{"compound": "HfV3Si8", "space_group": "Amm2", "method": "rSCAN", "N(E) within ~0.4 eV of EF [states/eV per atom]": 0.472}
{"compound": "rhombohedral BiGeS₄Sb", "space_group": "R3m", "method": "SCAN", "remark": "doubtful: the gap is so narrow that the bands may be inverted", "electron band mass [mₑ]": 0.64}
{"compound": "hexagonal GaInS₆Y₂", "space_group": "P6̄m2", "method": "PBEsol", "electron band mass [mₑ]": 0.17}
{"compound": "SbAgF4", "space_group": "R-3m", "method": "PBE", "remark": "doubtful", "hole effective mass (harmonic mean over directions) [mₑ]": 4.834}